Simulation summary

DFT (PBEsol) gives Ni_Rh in Mg₆PtRh₂ (space group P3̄m1) (on 1 of 8 sublattice sites) a substitution energy of 1.0 eV.

HSE06 hybrid DFT gives a GeNi₃Se₄(100) slab (space group I4̄2m) (slab thickness = 5.4 Å) (remark: doubtful: it includes the strain energy of another functional's geometry) an E_surf of 0.3 J/m2.

EAM (force field) predicts that a cubic Al₃Ti(111) slab (slab thickness = 9.1 Å) has an E_surf of 0.9 J/m2.

r2SCAN meta-GGA predicts that Cl_S in ordered LaSe₀.₅S₀.₅ (space group P4/mmm) (on 1 of 8 sublattice sites) has a N(E) within ~0.4 eV of EF of 0.581 states/eV per atom.

DFT (PBEsol) predicts that Na_In (6-fold site) in In₃S₄ (space group I4₁/amd) (on 1 of 12 sublattice sites) has a unit-cell parameter a of 7.766 angstrom, a c lattice constant of 10.85 angstrom, a mean dopant-site bond length (CN = 6) of 2.738 angstrom and a change in cell volume per atom of -1.452 %.

HSE06 hybrid DFT predicts that hollandite-type MnO₂ (remark: not the ground state) has a net magnetic moment μ of 1.0 μB per atom.

DFT (PBEsol) predicts that a (010) film of ScZrZn3 (about 13 Å thick (on the ordered crystal's own axes)) has a N(E) within ~0.2 eV of EF of 0.898 states/eV per atom.

r2SCAN+SOC gives Ta3Ge2 (space group P4/mbm) a calculated bandgap energy of 0.0 eV.

HSE06 hybrid DFT gives Pd_Y⁰ in Al₅PdY₃ (space group P31m) (27 atoms/cell) a N(E) within ~0.4 eV of EF of 0.349 states/eV per atom.

DFT (PBEsol) predicts that Ba₂NbO₆Ti (space group P4/mmm) has a N(E) within ~0.4 eV of EF of 0.198 states/eV per atom.

HSE06 hybrid DFT gives V_Te⁰ (site 2 of 5) in ordered Mg₀.₈Cd₀.₂Te (space group R3m) (30 atoms/cell) an average outward displacement of the defect's nearest neighbors of -0.329 angstrom and a largest atomic shift in the host crystal of 0.475 angstrom.

HSE06 hybrid DFT predicts that a (110) slab of Al₅Fe₄Ir (t ≈ 8 Å, outermost Al atoms replaced with In) (remark: doubtful) has a WF of 4.1 eV.